First-principles data

orthorhombic TaRh$_{6}$In$_{5}$ (Cmmm) by r2SCAN => net magnetic moment 0.00 μB per atom
Pd5Al3 (Pbam) by r2SCAN => net magnetic moment 0.00 μB per atom
trigonal Sc$_{2}$IrO$_{6}$ (P321) by r2SCAN => net magnetic moment 0.00 μB per atom
Ti5CuSb2 (I4/mcm) by r2SCAN => net magnetic moment 0.00 μB per atom
rhombohedral Y$_{2}$AgTe (R$\bar{3}$m) by r²SCAN+rVV10 => net magnetic moment 0.00 μB per atom
orthorhombic BaMg$_{5}$Ag$_{2}$ (Immm) by r2SCAN => net magnetic moment 0.00 μB per atom
tetragonal Sn$_{4}$S$_{5}$ (I4/m) by r²SCAN+rVV10 => net magnetic moment 0.00 μB per atom
tetragonal Rb$_{4}$ZrTe$_{4}$ (P4$_{2}$/nmc) by r²SCAN+rVV10 => net magnetic moment 0.00 μB per atom
tetragonal LaThPd$_{6}$ (P4/mmm) by r2SCAN => net magnetic moment 0.00 μB per atom
monoclinic CaCuF$_{5}$ (C2/c) by r2SCAN => net magnetic moment 0.00 μB per atom
Ca2Rh3Sb (R-3m) by r2SCAN => net magnetic moment 0.00 μB per atom
tetragonal PrSF (P4/nmm) by r²SCAN+rVV10 (remark: 4f moments left out) => net magnetic moment 0.00 μB per atom
triclinic KSn(SO$_{4}$)F (P$\bar{1}$) by PBE0 => net magnetic moment 0.00 μB per atom
V2Rh5Ge (Cmmm) by r2SCAN (remark: the magnetic order is undecided) => net magnetic moment 0.00 μB per atom
rhombohedral MgSnF$_{6}$ (R$\bar{3}$) by r2SCAN => net magnetic moment 0.00 μB per atom
tetragonal Rh$_{5}$InGa$_{4}$ (P4/mmm) by r2SCAN => net magnetic moment 0.00 μB per atom
trigonal Mg$_{4}$Mo$_{2}$O$_{9}$ (P$\bar{3}$c1) by r2SCAN => net magnetic moment 0.00 μB per atom
C40 VSi$_{2}$ by r²SCAN+rVV10 (remark: the magnetic order is undecided) => net magnetic moment 0.06 μB per atom
MgCd2Te3 (Cc) by HSEsol => net magnetic moment 0.00 μB per atom
orthorhombic LiAg$_{3}$O$_{2}$ (Ibam) by r2SCAN => net magnetic moment 0.00 μB per atom
tetragonal Y$_{4}$HfIr$_{5}$ (P4/mmm) by r2SCAN => net magnetic moment 0.00 μB per atom
orthorhombic BaZn$_{2}$P$_{2}$ (Pnma) by r2SCAN => net magnetic moment 0.00 μB per atom
Sb3AsS6 (Pmc21) by vdW-DF-cx => net magnetic moment 0.00 μB per atom
orthorhombic TaFeGe (Pnma) by PBEsol => net magnetic moment 0.00 μB per atom
trigonal HfSeS (P3m1) by r²SCAN+rVV10 => net magnetic moment 0.00 μB per atom
AgCd2GaS4 (Pmn21) by HSE06+D3 => net magnetic moment 0.00 μB per atom
α-PbAlO(BO$_{3}$) by HSE06 => net magnetic moment 0.00 μB per atom
tetragonal UB$_{4}$ (P4/mbm) by r2SCAN => net magnetic moment 0.00 μB per atom
rhombohedral Co$_{2}$Cu$_{3}$ (R$\bar{3}$m) by r2SCAN => net magnetic moment 0.00 μB per atom
monoclinic Bi$_{16}$Zr$_{7}$SiO$_{40}$ (Cm) by r2SCAN => net magnetic moment 0.00 μB per atom
orthorhombic Mg$_{2}$Pd$_{5}$Cu (Pbam) by r2SCAN => net magnetic moment 0.00 μB per atom
hexagonal Ti$_{7}$Co$_{3}$ (P6$_{3}$mc) by r2SCAN => net magnetic moment 0.00 μB per atom